Simulation summary

compound	symmetry	case	functional	directional harmonic mean hole mass ⟨1/m_h*⟩⁻¹ [mₑ]	strain energy E_s [meV per atom]	uniaxial stress (tension positive) [GPa]
wurtzite-stannite Cu2ZnGeS4	Pmn21, no. 31	+1.6% uniaxial strain along [010]	PBEsol	0.337	1.332	1.542